Relaxed structures from a DFT study of O on As's site at the As core of the Frank partial of vacancy type in GaAs (F-43m)

They can include metastable forms and reference structures, such as a clean host or a free molecule. Learned potentials proposed many of the starting structures, and made any amorphous part.

The defect in the dipole's cell (As307Ga308O, charge +3), relaxed in r2SCAN:
616
Lattice="21.3215 -21.2769 -1.8854 20.0624 21.2769 1.9412 0 0 16.0337" pbc="T T T"
As 23.999 -11.879 0.042
Ga 26.324 -11.056 0.001
As 26.301 -8.595 0.024
Ga 28.544 -7.625 -0.008
As 33.072 -7.396 0.028
Ga 7.853 -6.668 0.046
Ga 35.282 -6.223 0.05
As 28.506 -5.213 0.016
Ga 24.007 -4.552 0.04
As 7.892 -4.203 0.037
Ga 30.548 -3.884 0.03
Ga 10.258 -3.684 -0.031
As 35.283 -3.706 0.048
Ga 3.347 -2.971 0.033
As 24.1 -2.115 0.04
Ga 29.529 -1.689 0.037
Ga 26.361 -1.22 0.02
As 3.494 -0.486 0.05
As 37.719 -0.341 0.05
As 19.124 -18.334 0.092
Ga 21.514 -17.576 0.094
As 21.618 -15.114 0.072
Ga 23.983 -14.343 0.053
Ga 16.964 -14.101 0.079
As 17.011 -11.634 0.073
Ga 19.361 -10.951 0.066
Ga 12.437 -10.416 0.081
As 19.382 -8.499 0.065
As 12.445 -7.96 0.093
Ga 21.707 -7.76 0.052
Ga 14.815 -7.396 0.064
As 21.704 -5.312 0.055
As 14.84 -4.958 0.066
Ga 17.191 -4.333 0.072
Ga 37.646 -2.833 0.055
As 17.24 -1.91 0.093
Ga 19.56 -1.17 0.071
Ga 12.608 -0.713 0.09
Ga 10.891 3.427 0.365
As 12.637 1.648 0.897
Ga 9.729 7.62 1.533
As 7.549 6.175 1.849
As 9.579 10.063 1.815
As 13.988 7.688 1.859
Ga 16.267 8.604 1.933
As 16.294 11.043 1.945
Ga 11.696 11.399 1.903
As 25.203 -15.147 2.038
Ga 27.579 -14.302 1.971
As 27.509 -11.803 2.017
Ga 22.838 -11.054 2.049
Ga 29.717 -10.657 1.98
As 29.775 -8.182 2.009
Ga 25.158 -7.785 2.032
Ga 31.884 -6.771 2.038
As 25.146 -5.33 2.041
Ga 27.401 -4.399 2.02
As 31.882 -4.243 2.036
As 4.486 -3.86 2.037
Ga 34.064 -2.906 2.046
As 27.721 -1.964 2.028
Ga 22.994 -1.249 2.049
As 34.076 -0.29 2.04
Ga 4.806 0.302 2.027
Ga 31.884 0.996 2.03
As 22.979 1.179 2.045
Ga 25.29 1.951 2.028
As 4.998 2.809 2.009
As 32.164 3.478 2.022
Ga 7.411 3.582 2.016
Ga 34.553 4.034 2.025
As 25.295 4.359 2.019
As 18.496 4.539 2.031
Ga 27.646 4.92 2.017
Ga 20.798 5.309 2.017
As 34.665 6.519 2.015
As 27.723 7.355 2.003
As 20.824 7.745 1.988
Ga 30.108 7.854 2.008
Ga 23.146 8.476 1.993
As 30.125 10.312 2.001
As 23.177 10.916 1.98
Ga 25.52 11.588 1.987
Ga 18.606 11.872 1.962
As 25.551 14.033 1.978
As 18.63 14.327 1.953
Ga 20.971 15.102 1.965
As 21.039 17.562 1.959
As 22.705 -18.403 2.101
Ga 17.956 -17.484 2.095
As 18.086 -15.006 2.082
Ga 20.452 -14.278 2.077
As 20.498 -11.814 2.068
As 13.554 -11.341 2.075
Ga 15.91 -10.719 2.079
As 22.847 -8.594 2.053
As 15.923 -8.264 2.08
As 8.954 -7.582 2.058
Ga 18.275 -7.625 2.072
Ga 11.306 -6.983 2.068
As 18.29 -5.185 2.079
As 11.315 -4.497 2.076
Ga 20.609 -4.457 2.063
Ga 13.72 -4.123 2.069
Ga 6.87 -3.219 2.054
As 20.682 -2.018 2.067
As 13.69 -1.712 2.081
Ga 16.076 -1.07 2.075
As 7.139 -0.721 2.061
Ga 38.96 0.465 2.053
As 16.229 1.328 2.088
Ga 18.508 2.111 2.056
Ga 13.938 5.299 2.129
As 11.523 4.779 2.502
As 12.689 1.56 3.389
As 10.831 6.936 3.588
Ga 12.899 8.296 3.904
As 12.89 10.737 3.911
As 15.147 14.271 3.94
As 17.503 17.609 3.948
Ga 26.304 -11.062 4.033
As 26.295 -8.599 4.038
As 12.448 -7.944 4.05
Ga 28.525 -7.605 4.01
As 33.078 -7.441 4.036
As 28.498 -5.201 4.027
Ga 30.547 -3.884 4.038
As 35.282 -3.716 4.047
Ga 3.347 -2.967 4.032
Ga 29.526 -1.691 4.019
Ga 26.361 -1.229 4.046
As 3.499 -0.481 4.006
Ga 1.167 0.401 3.998
As 30.541 0.495 4.038
Ga 35.372 0.53 4.037
As 26.397 1.152 4.042
Ga 21.842 2.023 4.046
Ga 15.024 2.155 4.017
As 35.632 3.056 4.033
Ga 3.777 3.655 3.99
As 28.737 4.115 4.042
As 21.891 4.456 4.03
Ga 31.13 4.476 4.038
Ga 24.206 5.191 4.035
Ga 17.409 5.373 4.042
As 31.217 6.934 4.019
Ga 33.588 7.475 4.023
As 24.26 7.62 3.998
As 17.39 7.8 3.962
Ga 26.606 8.266 3.986
Ga 19.702 8.594 3.984
As 26.638 10.7 3.986
As 19.737 11.038 3.973
Ga 29.016 11.236 4.001
Ga 15.129 11.795 3.95
Ga 22.067 11.792 3.981
As 22.108 14.245 3.972
Ga 24.461 14.948 3.985
Ga 17.468 15.142 3.955
Ga 19.872 18.405 3.959
As 19.974 20.881 3.951
As 19.127 -18.335 4.102
Ga 21.518 -17.579 4.105
As 21.626 -15.117 4.077
Ga 23.994 -14.349 4.055
Ga 16.97 -14.106 4.088
As 23.989 -11.885 4.056
As 17.016 -11.638 4.08
Ga 19.368 -10.954 4.076
Ga 12.443 -10.401 4.063
As 19.386 -8.501 4.075
Ga 21.713 -7.765 4.063
Ga 14.812 -7.365 4.088
Ga 7.855 -6.658 4.066
Ga 35.28 -6.239 4.053
As 21.709 -5.316 4.066
As 14.826 -4.919 4.101
Ga 24.013 -4.558 4.05
Ga 17.182 -4.317 4.08
As 7.894 -4.188 4.077
Ga 37.644 -2.836 4.062
As 24.099 -2.121 4.056
As 17.228 -1.892 4.072
Ga 19.549 -1.157 4.057
Ga 12.671 -0.77 4.119
As 37.717 -0.342 4.055
As 19.534 1.275 4.092
As 8.541 2.601 4.06
As 15.139 4.545 4.077
Ga 10.257 -3.656 4.18
Ga 8.236 0.093 4.155
Ga 10.973 3.18 4.263
As 10.337 -1.231 4.817
Ga 28.616 1.823 4.797
Ga 9.553 7.342 5.769
As 9.615 9.883 5.82
As 7.369 6.137 5.895
As 13.987 7.549 5.939
Ga 11.694 11.331 5.918
Ga 27.51 -14.319 6.049
As 27.511 -11.815 6.035
Ga 29.73 -10.674 5.956
As 29.781 -8.193 5.996
Ga 31.886 -6.775 6.034
Ga 27.408 -4.408 6.043
As 31.885 -4.244 6.04
As 4.463 -3.857 6.044
As 27.737 -1.973 6.043
As 34.136 -0.32 6.049
Ga 4.662 0.333 6.034
Ga 31.942 0.876 6.04
As 22.928 1.171 6.049
Ga 25.212 1.914 6.032
As 4.957 2.814 6.004
As 32.163 3.414 6.03
Ga 7.368 3.594 6.031
Ga 34.541 4.025 6.037
As 25.327 4.344 6.025
Ga 27.666 5.054 6.023
Ga 20.792 5.301 6.039
As 34.668 6.512 6.029
As 27.707 7.453 6.012
As 20.831 7.741 5.988
Ga 30.11 7.875 6.016
Ga 16.244 8.54 5.979
Ga 23.151 8.48 5.996
As 30.133 10.329 6.009
As 23.181 10.92 5.988
As 16.279 10.999 5.959
Ga 25.528 11.575 5.996
Ga 18.59 11.856 5.973
As 25.556 14.027 5.992
As 18.624 14.316 5.963
Ga 20.967 15.098 5.973
As 21.038 17.56 5.964
As 22.706 -18.404 6.118
Ga 17.959 -17.482 6.105
As 25.163 -15.155 6.078
As 18.098 -15.004 6.094
Ga 20.47 -14.279 6.091
As 20.504 -11.815 6.082
As 13.544 -11.318 6.08
Ga 22.844 -11.059 6.072
Ga 15.909 -10.728 6.081
As 22.853 -8.597 6.067
As 15.923 -8.277 6.08
Ga 25.165 -7.79 6.053
As 8.972 -7.586 6.066
Ga 18.272 -7.624 6.078
Ga 11.358 -7.099 6.08
As 25.15 -5.334 6.055
As 18.281 -5.184 6.082
As 11.403 -4.668 6.087
Ga 20.6 -4.457 6.067
Ga 13.728 -3.982 6.103
Ga 6.827 -3.179 6.071
Ga 34.079 -2.924 6.051
As 20.646 -2.02 6.072
As 13.829 -1.522 6.145
Ga 22.964 -1.257 6.055
Ga 16.184 -1.009 6.09
As 6.917 -0.646 6.092
Ga 38.97 0.463 6.06
As 16.013 1.395 6.138
Ga 18.357 2.129 6.079
As 18.484 4.553 6.067
Ga 13.883 5.103 6.084
As 12.11 3.433 6.383
As 10.371 -1.189 7.349
Ga 28.616 1.824 7.27
As 10.716 6.864 7.825
Ga 12.823 8.23 7.936
As 12.878 10.694 7.929
As 15.141 14.266 7.949
Ga 28.56 -7.647 8.035
As 33.07 -7.423 8.044
As 28.515 -5.23 8.041
Ga 30.55 -3.889 8.045
Ga 10.27 -3.624 7.988
Ga 3.35 -2.959 8.049
Ga 26.357 -1.222 8.033
Ga 8.325 0.197 7.97
Ga 1.166 0.401 8.038
As 30.539 0.494 8.038
As 26.396 1.158 8.026
As 35.635 3.055 8.04
Ga 3.781 3.647 8.012
As 28.736 4.121 8.01
As 21.895 4.458 8.045
Ga 31.13 4.477 8.017
Ga 24.208 5.192 8.014
As 31.217 6.936 8.018
Ga 33.585 7.49 8.026
As 24.25 7.622 8.011
As 17.435 7.798 7.983
Ga 26.599 8.265 8.031
Ga 19.732 8.595 7.99
As 26.636 10.699 8.012
As 19.744 11.04 7.979
Ga 29.012 11.235 8.012
Ga 15.115 11.784 7.953
Ga 22.07 11.795 7.988
As 22.107 14.247 7.98
Ga 24.457 14.951 7.988
Ga 17.465 15.142 7.962
As 17.505 17.612 7.955
Ga 19.879 18.409 7.966
As 20 20.886 7.958
As 19.128 -18.332 8.112
Ga 21.52 -17.575 8.12
As 21.637 -15.114 8.105
Ga 24.01 -14.346 8.108
Ga 16.97 -14.101 8.094
As 24.008 -11.883 8.079
As 17.014 -11.633 8.088
Ga 26.335 -11.068 8.067
Ga 19.365 -10.951 8.083
Ga 12.438 -10.41 8.095
As 26.311 -8.606 8.056
As 19.383 -8.498 8.08
As 12.446 -7.952 8.107
Ga 21.709 -7.762 8.069
Ga 14.813 -7.377 8.078
Ga 7.862 -6.651 8.062
Ga 35.276 -6.233 8.064
As 21.703 -5.312 8.07
As 14.832 -4.935 8.081
Ga 24.007 -4.554 8.055
Ga 17.183 -4.312 8.088
As 7.91 -4.181 8.052
As 35.282 -3.712 8.063
Ga 37.645 -2.835 8.071
As 24.095 -2.116 8.054
As 17.222 -1.888 8.114
Ga 29.527 -1.694 8.052
Ga 19.544 -1.158 8.088
Ga 12.669 -0.555 8.134
As 3.499 -0.475 8.064
As 37.72 -0.341 8.067
Ga 35.374 0.528 8.061
As 19.539 1.275 8.055
Ga 21.844 2.024 8.053
As 8.588 2.811 8.051
As 15.094 4.55 8.129
Ga 17.374 5.371 8.082
Ga 10.711 4.355 8.161
Ga 14.907 2.15 8.254
As 12.547 1.783 8.948
Ga 9.473 7.575 9.797
As 14.085 7.695 9.942
As 9.55 10.034 9.892
Ga 11.69 11.357 9.925
Ga 27.401 -4.397 10.033
As 31.885 -4.243 10.05
As 27.721 -1.963 10.039
As 7.171 -0.668 10.044
Ga 4.814 0.309 10.043
Ga 31.885 0.995 10.045
Ga 25.287 1.952 10.041
As 4.982 2.81 10.033
As 32.165 3.478 10.036
Ga 7.381 3.596 10.04
Ga 34.555 4.034 10.041
As 25.293 4.361 10.035
Ga 27.645 4.921 10.033
As 7.39 6.168 9.955
As 34.669 6.519 10.029
As 27.721 7.357 10.018
As 20.817 7.751 10.018
Ga 30.108 7.856 10.023
Ga 23.141 8.481 10.015
Ga 16.329 8.617 9.979
As 30.127 10.314 10.017
As 23.18 10.922 9.998
As 16.307 11.054 9.964
Ga 25.524 11.597 10.004
Ga 18.614 11.883 9.978
As 25.559 14.045 9.995
As 18.637 14.335 9.97
Ga 20.977 15.11 9.982
As 21.043 17.569 9.976
As 22.713 -18.402 10.128
Ga 17.956 -17.483 10.113
As 25.229 -15.15 10.123
As 18.087 -15.006 10.1
Ga 20.454 -14.278 10.099
Ga 27.618 -14.305 10.123
As 20.498 -11.814 10.087
As 27.548 -11.806 10.083
As 13.554 -11.34 10.087
Ga 22.837 -11.054 10.077
Ga 15.91 -10.716 10.09
Ga 29.79 -10.688 10.108
As 22.848 -8.593 10.071
As 15.922 -8.261 10.09
As 29.79 -8.2 10.058
Ga 25.16 -7.784 10.055
As 8.957 -7.579 10.071
Ga 18.273 -7.621 10.085
Ga 11.309 -6.973 10.081
Ga 31.882 -6.775 10.055
As 25.146 -5.329 10.056
As 18.286 -5.18 10.089
As 11.32 -4.487 10.086
Ga 20.605 -4.453 10.076
Ga 13.723 -4.095 10.092
As 4.5 -3.844 10.05
Ga 6.886 -3.182 10.053
Ga 34.065 -2.906 10.06
As 20.676 -2.014 10.079
As 13.68 -1.69 10.107
Ga 22.988 -1.246 10.062
Ga 16.062 -1.052 10.112
As 34.078 -0.289 10.056
Ga 38.962 0.467 10.07
As 22.975 1.182 10.056
As 16.224 1.346 10.123
Ga 18.498 2.115 10.084
As 18.493 4.545 10.082
Ga 13.968 5.304 10.146
Ga 20.794 5.314 10.051
As 11.555 4.824 10.548
As 12.713 1.543 11.516
As 10.833 6.941 11.717
Ga 12.866 8.347 11.901
As 12.889 10.778 11.946
Ga 28.522 -7.589 12.03
As 28.492 -5.188 12.044
Ga 3.349 -2.968 12.046
Ga 29.527 -1.688 12.034
As 3.501 -0.484 12.018
Ga 1.17 0.402 12.016
As 35.632 3.057 12.05
Ga 3.79 3.65 12.031
As 31.218 6.934 12.032
Ga 33.589 7.475 12.036
As 24.261 7.621 12.016
As 17.381 7.807 12.03
Ga 26.607 8.269 12.002
Ga 19.698 8.596 12.025
As 26.639 10.703 12.002
As 19.739 11.042 11.992
Ga 29.018 11.238 12.016
Ga 15.129 11.812 11.959
Ga 22.069 11.797 11.999
As 15.15 14.283 11.956
As 22.115 14.252 11.989
Ga 24.469 14.96 12
Ga 17.47 15.149 11.97
As 17.505 17.615 11.964
Ga 19.874 18.408 11.975
As 19.976 20.884 11.969
As 19.127 -18.334 12.121
Ga 21.517 -17.58 12.127
As 21.619 -15.117 12.105
Ga 23.984 -14.348 12.094
Ga 16.963 -14.105 12.101
As 23.99 -11.883 12.082
As 17.011 -11.637 12.093
Ga 26.31 -11.06 12.065
Ga 19.361 -10.952 12.09
Ga 12.444 -10.404 12.077
As 26.295 -8.595 12.06
As 19.382 -8.499 12.087
As 12.448 -7.948 12.06
Ga 21.709 -7.761 12.075
Ga 14.814 -7.373 12.102
As 33.083 -7.416 12.053
Ga 7.852 -6.662 12.075
Ga 35.282 -6.227 12.07
As 21.707 -5.313 12.077
As 14.83 -4.93 12.111
Ga 24.011 -4.552 12.062
Ga 17.184 -4.322 12.097
As 7.89 -4.193 12.077
Ga 30.547 -3.882 12.05
As 35.284 -3.708 12.064
Ga 37.645 -2.832 12.079
As 24.1 -2.116 12.067
As 17.23 -1.898 12.09
Ga 19.55 -1.161 12.077
Ga 26.362 -1.224 12.058
As 37.719 -0.339 12.071
As 30.543 0.498 12.054
Ga 35.373 0.531 12.053
As 26.399 1.156 12.054
As 19.545 1.27 12.106
Ga 21.85 2.022 12.064
Ga 15.024 2.155 12.065
As 8.558 2.586 12.069
As 28.739 4.117 12.056
As 21.898 4.456 12.054
Ga 31.132 4.476 12.053
As 15.086 4.551 12.15
Ga 24.211 5.192 12.055
Ga 17.373 5.375 12.087
Ga 10.255 -3.676 12.191
Ga 12.667 -0.777 12.17
Ga 8.241 0.085 12.169
Ga 10.996 3.179 12.277
As 10.328 -1.259 12.836
Ga 28.617 1.825 12.812
Ga 29.788 -10.664 13.888
As 9.749 9.747 13.883
Ga 11.634 11.364 13.939
As 27.551 -11.817 14.039
As 29.781 -8.182 14.007
Ga 31.88 -6.761 14.045
Ga 25.219 1.913 14.049
As 4.987 2.791 14.035
As 32.162 3.416 14.046
As 25.335 4.342 14.041
Ga 27.672 5.055 14.038
As 7.559 6.076 14.025
As 34.663 6.512 14.044
As 27.71 7.454 14.026
As 13.898 7.658 13.997
As 20.836 7.739 14.015
Ga 30.112 7.874 14.031
Ga 23.155 8.479 14.017
Ga 16.2 8.588 14.028
As 30.133 10.328 14.024
As 23.18 10.918 14.005
As 16.278 11.033 13.977
Ga 25.527 11.573 14.012
Ga 18.594 11.866 13.99
As 25.554 14.025 14.007
As 18.626 14.323 13.979
Ga 20.968 15.101 13.988
As 21.04 17.561 13.979
As 22.714 -18.406 14.134
Ga 17.954 -17.482 14.12
As 25.193 -15.156 14.091
As 18.082 -15.004 14.108
Ga 20.448 -14.276 14.103
Ga 27.562 -14.334 14.06
As 20.493 -11.812 14.095
As 13.542 -11.32 14.096
Ga 22.831 -11.05 14.081
Ga 15.907 -10.732 14.098
As 22.845 -8.59 14.08
As 15.923 -8.283 14.095
Ga 25.155 -7.776 14.061
As 8.968 -7.591 14.08
Ga 18.272 -7.63 14.094
Ga 11.356 -7.119 14.093
As 25.146 -5.322 14.068
As 18.285 -5.192 14.096
As 11.403 -4.693 14.097
Ga 20.603 -4.462 14.083
Ga 27.4 -4.39 14.055
As 31.882 -4.232 14.057
Ga 13.734 -4.025 14.12
As 4.451 -3.873 14.059
Ga 6.815 -3.215 14.074
Ga 34.079 -2.919 14.068
As 20.655 -2.026 14.086
As 27.739 -1.959 14.057
Ga 22.972 -1.259 14.071
Ga 16.19 -1.036 14.116
As 6.895 -0.697 14.079
As 34.137 -0.318 14.066
Ga 4.654 0.315 14.053
Ga 38.97 0.464 14.078
Ga 31.943 0.878 14.056
As 22.937 1.168 14.065
As 16.048 1.371 14.145
Ga 18.388 2.121 14.099
Ga 7.414 3.551 14.06
Ga 34.539 4.025 14.052
As 18.482 4.545 14.086
Ga 13.834 5.245 14.123
Ga 20.792 5.3 14.059
As 13.836 -1.571 14.16
Ga 10.062 6.72 14.214
As 11.453 4.537 14.31
Ga 28.617 1.827 15.286
As 10.318 -1.258 15.361
As 12.86 10.742 15.939
Ga 8.239 0.065 16.005
As 26.399 1.16 16.046
Ga 3.794 3.645 16.024
As 28.738 4.122 16.027
Ga 31.131 4.477 16.035
Ga 24.217 5.189 16.029
As 31.216 6.936 16.035
O 10.813 7.428 15.955
Ga 33.583 7.49 16.042
As 24.259 7.618 16.027
As 17.411 7.794 15.994
Ga 12.584 8.287 15.95
Ga 26.605 8.263 16.047
Ga 19.719 8.589 16.008
As 26.634 10.695 16.028
As 19.737 11.034 15.995
Ga 29.01 11.231 16.028
Ga 15.11 11.795 15.975
Ga 22.064 11.787 16.006
As 22.099 14.239 15.997
As 15.14 14.276 15.967
Ga 24.448 14.938 16.005
Ga 17.464 15.144 15.98
As 17.506 17.614 15.972
Ga 19.88 18.409 15.982
As 20.001 20.885 15.975
Ga 1.164 0.399 16.055
As 30.539 0.498 16.055
Ga 35.373 0.529 16.079
As 19.556 1.262 16.072
Ga 21.859 2.018 16.071
As 8.546 2.58 16.094
As 35.631 3.054 16.057
As 21.907 4.451 16.055
As 15.033 4.56 16.122
Ga 17.344 5.365 16.078
Ga 14.994 2.17 16.227
